HSE06 on r²SCAN geometries run on amorphous phase of In-Ga-Zn-O with 2:3:1 cation stoichiometry, O atom (bonded to 2 In and 1 Ga; 3.13 Å from the defect) at an O vacancy (charge 0; the missing O was bonded to 1 In and 2 Ga; nearest metals Ga at 1.6 Å, In at 1.7 Å, Ga at 2.8 Å, Ga at 3.2 Å and Ga at 3.6 Å) (remark: such values missed their lab check; a learned potential made the glass; includes a lasting rearrangement of the glass) finished: NQCC C_Q for ¹⁷O = 5.78 MHz